First-principles data

MgZnSi2Sb3P (space group P1, triclinic), uniaxially strained by -1.6% along [001] / DFT-HSE06 (remark: without LO-TO splitting) / highest zone-center phonon: 453 cm-1
In4NAs3 (space group Amm2), -2.25% biaxial strain in the (001) plane / DFT-r2SCAN / lowest optical phonon at the zone centre (negative if imaginary): 36.52 cm⁻¹
MgHg3RhNi (space group C2/m, monoclinic), at 4 GPa / r2SCAN+rVV10 / density of states within about 0.2 eV of the Fermi level: 0.405 states/eV per atom
TaWMo3 (space group I4mm, tetragonal) / DFT-r2SCAN / volume: 16.1 Å³/atom
In2Ga4PAs5 (space group P3m1, trigonal) / DFT-r2SCAN / lowest optical phonon at the zone centre (negative if imaginary): 35.61 cm⁻¹
Ti3C2Ge (space group P63/mmc, hexagonal), biaxial ε∥ = +0.8%, (0001) plane / DFT-r2SCAN / resistivity from phonons at 300 K (in the basal plane): 15.75 μΩ cm / resistivity from phonons at 300 K (along c): 21.65 μΩ cm / electron-phonon coupling constant λ: 0.276 / electrons' mean free path at 300 K: 9.643 nm [experiment: unstrained Ti3C2Ge (MAX phase, P63/mmc): resistivity 28 μΩ cm (300 K, residual resistivity ratio 5.6); unstrained Ti3C2Ge (P63/mmc): resistivity 28.6 μΩ cm (ceramic)]
InGa2BAs2P2 (space group Cm, monoclinic) / PET-OMat-S (machine-learned potential) / formation energy: -0.13 eV/atom
Cs4AuHCl2 (space group P2/m, monoclinic), uniaxially strained by +1.5% along [010] / DFT-HSE06 / longest distance from Au to its first shell of neighbours: 3.602 Å / mean transverse strain: -0.466 %